Task: estimate the LAK on r²SCAN geometries result for an In atom (bonded to 5 O; to 6 O without the defect; 2.52 Å from the defect) at an O vacancy holding two H (charge +2; as one H on metal and a hydroxyl; the missing O was bonded to 2 In, 1 Ga and 1 Zn; nearest metals Ga at 2.0 Å, In at 2.2 Å, Zn at 2.5 Å, In at 2.5 Å and Zn at 3.2 Å) in InGaZnO4 (amorphous) (remark: such values missed their lab check, which had only other elements; a learned potential made the glass).
Answer: ¹¹⁵In NQCC (C_Q) 242 MHz